{"compound": "ordered LaI2.5Cl0.5", "space_group": "Pm, monoclinic", "method": "r2SCAN+rVV10", "CBM effective mass [m0]": 7.60}
{"compound": "Ba4Cu3Zn", "space_group": "Pmm2, orthorhombic", "method": "r²SCAN", "ρ × λ (worst axis) [×10⁻¹⁶ Ω m²]": 33.8}
{"compound": "SrCu3Sn2", "space_group": "C2/m, monoclinic", "method": "r²SCAN", "reflectivity (450 nm) [%]": 48, "reflectivity (550 nm) [%]": 47, "reflectivity (633 nm) [%]": 49, "reflectivity (650 nm) [%]": 50}
{"compound": "ZrPt2Al4", "space_group": "Pnma, orthorhombic", "method": "r²SCAN", "CIELAB lightness": 76, "CIE a*": 0.00, "CIELAB b*": 0.00, "C* (CIELAB color)": 0.00}